Simulation summary

Q: What does HISS give for HfTa2Se6 (space group C2/m)?
A: The density of states within about 0.2 eV of the Fermi energy is 0.381 states/eV per atom.

Q: What does r2SCAN give for a (001) slab of Ga2CoTi (space group Cmcm, #63) (film 12.3 angstroms in thickness)?
A: The density of states within about 0.2 eV of the Fermi energy is 0.400 states/eV per atom.

Task: estimate the r2SCAN result for VAgK2Cl6 (space group P-3m1, #164) (remark: doubtful: the run may have ended in a false, metastable or unconverged electronic or spin state).
Answer: density of states within about 0.2 eV of the Fermi energy 0.512 states/eV per atom and spin polarization P close to the Fermi level 100 %

Task: estimate the HSE06 result for a (010) slab of VNbTa3 (space group C2/m, #12) (film 6.8 angstroms in thickness).
Answer: density of states within about 0.2 eV of the Fermi energy 0.980 states/eV per atom